Computed values

Sr3Cu4As4 (strontium copper arsenide) (#164), Ba_Sr center (site 2 of 2), substitution level 1/9 by HSE06 => energy of substitution 0.16 eV
Y-Zr-Zn compound Y2ZrZn3 (#164), (10-10) surface plane, 12.6 Å thin film by HSE06 => work function φ 3.09 eV